DFT results

Task: estimate the r2SCAN meta-GGA result for Mg₂LaCaGe₂ (space group P3̄m1, #164).
Answer: absolute value of eQV_zz/h at the lanthanum nucleus 8.95 MHz, maximum lanthanum nuclear quadrupole resonance (NQR) frequency 1.92 MHz, EFG Vzz (Mg) 2.27 ×10²¹ V/m², magnesium electric field gradient (EFG) asymmetry parameter 0.00, absolute value of eQV_zz/h at the magnesium nucleus 10.9 MHz and maximum magnesium nuclear quadrupole resonance (NQR) frequency 3.28 MHz

Task: estimate the r2SCAN meta-GGA result for Rh₂CoCr (space group I4/mmm, #139).
Answer: absolute value of eQV_zz/h at the cobalt nucleus 20.2 MHz, maximum cobalt nuclear quadrupole resonance (NQR) frequency 4.33 MHz, EFG Vzz (Rh) 5.19 ×10²¹ V/m² and rhodium electric field gradient (EFG) asymmetry parameter 0.00